Simulation summary

Calculations on Hg on Ga's site in wurtzite GaN in P63mc (charge 0, spin 1/2, about Cs symmetry, nucleus: Ga with 4 N at 1.92 to 1.96 Å, 5.18 Å from the atom with the most spin, mean of 2 alike) with DD-PBE0 on HSE06 geometries yield a ⁶⁹Ga quadrupolar coupling constant C_Q of -6.84 MHz and a Voronoi spin population of the atom of 0.004 electrons.